Computed values

m-HfO₂, W_Hf–Mg_Hf, charge -1, spin 1/2, about C1 symmetry, nucleus: Hf with 7 O at 2.04 to 2.24 Å, 3.48 Å from the atom with the most spin by HSE06 hybrid DFT (remark: hardly checked against measurements for such a metal; the isotropic part lacks core polarization) => A_iso(¹⁷⁷Hf) 6.83 MHz, ¹⁷⁷Hf anisotropic hyperfine parameter b (A∥ = a + 2b) 0.24 MHz